Computed values

Within SG4, cubic CaSn$_{3}$Te$_{4}$ (#221) (remark: doubtful) is found to have a ΔH$_{mix}$ relative to SnTe (Fm-3m) and CaTe (Fm-3m) of 15.30 meV per atom.